DFT results

Calculations on the gas-phase reaction SiHMe3 + HF → SiMe3F + H2 with ωB97M(2)//PBE0-D3(BJ) (remark: not checked against measurements; the barrier from the reactants' complex may be much higher) yield an enthalpy of activation at 298 K (one step, relative to separated reactants) of 119.6 kJ mol⁻¹.
With ωB97M(2)//PBE0-D3(BJ), we obtain for the gas-phase reaction Si(NEtMe)(OMe)3 → SiH(OMe)3 + MeN=CHMe (remark: not checked against measurements) an enthalpy of activation, ΔH‡, at T = 298 K for one step of 306.0 kJ mol⁻¹.
Calculations on the gas-phase reaction Pt(acac)2 + H2 → PtH(acac) + Hacac (acac: acetylacetonato) with ωB97M-V//PBE0-D3(BJ) (remark: not checked against measurements; the saddle lies below the separated products; oxidative addition wasn't searched) yield an enthalpy of activation at 298 K (one step, relative to separated reactants) of 134.3 kJ mol⁻¹, a one-step Gibbs free energy barrier at 298 K and 1 bar relative to the separated reactants of 159 kJ mol⁻¹, a one-step Gibbs free energy barrier at 500 K and 1 bar relative to the separated reactants of 176 kJ mol⁻¹ and a one-step Gibbs free energy barrier at 700 K and 1 bar relative to the separated reactants of 194 kJ mol⁻¹.
With ωB97M(2)//PBE0-D3(BJ), we obtain for the gas-phase reaction Sb(NEt2)3 + H2O → Sb(NEt2)2(OH) + HNEt2 (remark: not checked against measurements; the barrier from the reactants' complex may be much higher) an enthalpy of activation at 298 K (one step, relative to separated reactants) of 20.5 kJ mol⁻¹.
Calculations on the gas-phase reaction Ti(NMe2)3(OEt) → TiH(NMe2)3 + MeCHO with ωB97M-V//PBE0-D3(BJ) (remark: not checked against measurements) yield an enthalpy of activation, ΔH‡, at T = 298 K for one step of 219.1 kJ mol⁻¹, a single-step Gibbs free energy barrier at 298 K and 1 bar of 223 kJ mol⁻¹, a single-step Gibbs free energy barrier at 500 K and 1 bar of 224 kJ mol⁻¹ and a single-step Gibbs free energy barrier at 700 K and 1 bar of 225 kJ mol⁻¹.
Calculations on the gas-phase oxidative addition Rh(MeCp) + H2O → RhH(MeCp)(OH) with PW6B95-D3(BJ)//ωB97X-D3(BJ) (remark: the same calculation in ωB97M-V missed its lab check on activation energies) yield an enthalpic barrier at 298 K from infinitely separated reactants along the triplet reaction path of 45.5 kJ mol⁻¹.
Calculations on the gas-phase reaction HfI4 + cyclo[OSiH2OSiH2OSiH2OSiH2] → Hf(OSiH2OSiH2OSiH2OSiH2I)I3 (second reactant: a molecular model of a siloxane ring of four Si; surface modeled: silica) with PBE0-D3(BJ)//ωB97X-D3(BJ) (remark: not checked against measurements; another of the model's groups binds in the highest saddle, which may lie too low) yield a ΔH‡ (298 K, singlet path, vs. separated reactants) of 32.9 kJ mol⁻¹.
With CCSD(T)//ωB97X-D3(BJ), we obtain for the vapor-phase abstraction reaction of RuCl4 with hydrogen atoms producing RuCl3 and HCl (remark: the same calculation in ωB97M-V missed its lab check on activation energies; a ground state's spin is unsure; a far lower saddle may exist; its basis overbinds saddles with such heavy atoms, so the barrier is probably too low) a H(TS) − H(separated reactants) at 298 K on the doublet (S = 1/2) surface of -136.9 kJ mol⁻¹.
With ωB97M-V//ωB97X-D3(BJ), we obtain for the gas-phase oxidative addition RhCp + CH3OH → RhH(CH3O)Cp (remark: this method missed its lab check on activation energies) an enthalpic barrier at 298 K from infinitely separated reactants along the triplet reaction path of 49.9 kJ mol⁻¹.
Calculations on the gas-phase reaction CH3C(CH2)OH → CH3CCH + H2O with r2SCAN-D4//PBE0-D3(BJ) (remark: the same calculation in ωB97M-V missed its lab check on main-group barriers) yield a ΔH‡ at 298 K for one step of 321.3 kJ mol⁻¹.
Calculations on the gas-phase reaction Ni(Me-amd)2 → NiH(Me-amd) + CH3NC(CH3)NCH2 (Me-amd: N,N'-dimethylacetamidinate) with rev-vdW-DF2//ωB97M-V (remark: the same calculation in ωB97M-V missed its lab check on main-group barriers; the saddle lies below the separated products; a bond opens before this saddle, over an unknown barrier; the products need a change of spin) yield a ΔH‡ at 298 K for one step of 100.6 kJ mol⁻¹.
With r2SCAN-D4//PBE0-D3(BJ), we obtain for the gas-phase reaction Hf(NMe2)3(OiPr) → Hf(NMe2)3(OH) + propene (remark: not checked against measurements) an enthalpy of activation, ΔH‡, at T = 298 K for one step of 247.9 kJ mol⁻¹.
Calculations on the gas-phase reaction Hf(NEt2)4 → Hf(NHEt)(NEt2)3 + C2H4 with r2SCAN-D4//PBE0-D3(BJ) (remark: not checked against measurements) yield an enthalpy of activation, ΔH‡, at T = 298 K for one step of 253.0 kJ mol⁻¹.
Calculations on the gas-phase protolysis TiI4 + HCl → TiClI3 + HI with CCSD(T)//ωB97X-D3(BJ) (remark: the same calculation in ωB97M-V missed its lab check on activation energies; its basis overbinds saddles with such heavy atoms, so the barrier is probably too low) yield a ΔH‡ (298 K, singlet path, vs. separated reactants) of 60.9 kJ mol⁻¹.
Calculations on the gas-phase reaction SiCl3(NHiPr) → SiHCl3 + HN=CMe2 with ωB97M(2)//PBE0-D3(BJ) (remark: not checked against measurements) yield an enthalpy of activation, ΔH‡, at T = 298 K for one step of 285.7 kJ mol⁻¹.
Calculations on the ligand-exchange pathway from TaF5 + SiH2Cl2 to TaHF4 + SiHCl2F in the gas phase with ωB97M-V//ωB97X-D3(BJ) (remark: not checked against measurements) yield a ΔH‡ (298 K, singlet path, vs. separated reactants) of 58.9 kJ mol⁻¹.
With PW6B95-D3(BJ)//ωB97X-D3(BJ), we obtain for the gas-phase addition WO2Cl2 + H2 → WH(O)(OH)Cl2 (remark: not checked against measurements) a ΔH‡ (298 K, singlet path, vs. separated reactants) of 152.9 kJ mol⁻¹.
Calculations on the gas-phase reaction TeH(OEt) → TeH2 + MeCHO with ωB97M(2)//PBE0-D3(BJ) (remark: not checked against measurements) yield an enthalpy of activation, ΔH‡, at T = 298 K for one step of 257.1 kJ mol⁻¹.
With r2SCAN-D4//PBE0-D3(BJ), we obtain for the gas-phase reaction Bi(NMe2)3 + H2O → Bi(NMe2)2(OH) + HNMe2 (remark: not checked against measurements; the barrier from the reactants' complex may be much higher) an enthalpy of activation at 298 K (one step, relative to separated reactants) of -14.6 kJ mol⁻¹.
With PW6B95-D3(BJ)//ωB97X-D3(BJ), we obtain for the vapor-phase abstraction reaction of SiHCl3 with hydrogen atoms producing SiCl3 and H2 (remark: the same calculation in ωB97M-V missed its lab check on activation energies) a H(TS) − H(separated reactants) at 298 K on the doublet (S = 1/2) surface of 4.5 kJ mol⁻¹.
Calculations on the gas-phase reaction Ru(cymene) + Si(OH)(NH2)3 → RuH(OSi(NH2)3)(cymene) (second reactant: a molecular model of a silanol on nitride; surface modeled: silicon nitride; cymene: p-cymene) with r2SCAN-D4//ωB97X-D3(BJ) (ωB97X-V for some structures) (remark: not checked against measurements; another of the model's groups binds in the highest saddle, which may lie too low) yield a ΔH‡ (298 K, singlet path, vs. separated reactants) of -108.3 kJ mol⁻¹.
With r2SCAN-D4//PBE0-D3(BJ), we obtain for the gas-phase reaction AlCl2(NHiPr) → AlCl2(NH2) + propene (remark: not checked against measurements) an enthalpy of activation, ΔH‡, at T = 298 K for one step of 300.9 kJ mol⁻¹.
Calculations on the gas-phase reaction SiHCl3 + CH3CH(CH3)OH → SiHCl2OCH(CH3)2 + HCl with ωB97M-V//ωB97X-D3(BJ) (remark: this method missed its lab check on activation energies) yield a ΔH‡ (298 K, singlet path, vs. separated reactants) of 36.7 kJ mol⁻¹.
Calculations on the gas-phase reaction SiCl3(NEt2) → SiCl3(NHEt) + C2H4 with PBE0-D3(BJ) (remark: not checked against measurements) yield an enthalpy of activation, ΔH‡, at T = 298 K for one step of 298.0 kJ mol⁻¹ and a one-step entropy change on activation at 298 K and 1 bar of 3 J/(mol K).
Calculations on the gas-phase reaction PMe3 + HF → PMe2F + CH4 with r2SCAN-D4//PBE0-D3(BJ) (remark: not checked against measurements; the barrier from the reactants' complex may be much higher) yield an enthalpy of activation at 298 K (one step, relative to separated reactants) of 222.7 kJ mol⁻¹.
Calculations on the oxidative addition CuCl(g) + NH3(g) → CuH(NH2)Cl(g) with CCSD(T)//ωB97X-D3(BJ) (remark: the same calculation in ωB97M-V missed its lab check on activation energies; its basis overbinds saddles with such heavy atoms, so the barrier is probably too low) yield an enthalpic barrier at 298 K from infinitely separated reactants along the triplet reaction path of 269.0 kJ mol⁻¹.
Calculations on the gas-phase reaction Rh(CH2CHCH2)(CO)2 + N2H4 → Rh(NH2NH)(CO)2 + CH3CHCH2 with PW6B95-D3(BJ)//ωB97X-D3(BJ) (remark: the same calculation in ωB97M-V missed its lab check on activation energies) yield a ΔH‡ (298 K, singlet path, vs. separated reactants) of 74.9 kJ mol⁻¹.
Calculations on the gas-phase reaction Mo(N(CH3)2)4 → Mo(CH3NCH2)(N(CH3)2)2 + HN(CH3)2 with rev-vdW-DF2//PBE0-D3(BJ) (remark: the same calculation in ωB97M-V missed its lab check on main-group barriers; the saddle lies below the separated products; the products need a change of spin) yield a ΔH‡ at 298 K for one step of 154.4 kJ mol⁻¹.
Calculations on the gas-phase reaction CH3CH2OH → C2H4 + H2O with r2SCAN+rVV10//PBE0-D3(BJ) (remark: the same calculation in ωB97M-V missed its lab check on main-group barriers) yield a ΔH‡ at 298 K for one step of 253.1 kJ mol⁻¹.
With ωB97M(2)//PBE0-D3(BJ), we obtain for the gas-phase reaction Mo(OiPr)6 + NH3 → Mo(NH2)(OiPr)5 + iPrOH (remark: not checked against measurements; the barrier from the reactants' complex may be much higher) an enthalpy of activation at 298 K (one step, relative to separated reactants) of 92.1 kJ mol⁻¹.
Calculations on the gas-phase reaction Co(iPr-amd)2 + HF → CoF(iPr-amd) + HiPr-amd (iPr-amd: N,N'-diisopropylacetamidinato) with ωB97M-V//PBE0-D3(BJ) (remark: not checked against measurements; the saddle lies below the separated products; the reactants first form a complex; the barrier from the reactants' complex may be much higher) yield an enthalpy of activation at 298 K (one step, relative to separated reactants) of -43.3 kJ mol⁻¹, a one-step Gibbs free energy barrier at 298 K and 1 bar relative to the separated reactants of 5 kJ mol⁻¹, a one-step Gibbs free energy barrier at 500 K and 1 bar relative to the separated reactants of 38 kJ mol⁻¹ and a one-step Gibbs free energy barrier at 700 K and 1 bar relative to the separated reactants of 71 kJ mol⁻¹.
Calculations on the gas-phase formation of Y(SiH3)Cl2 and SiH3Cl from YCl3 and Si2H6 by silylation with r2SCAN-D4//ωB97X-D3(BJ) (remark: not checked against measurements; the saddle lies below the separated products) yield a ΔH‡ (298 K, singlet path, vs. separated reactants) of 93.1 kJ mol⁻¹.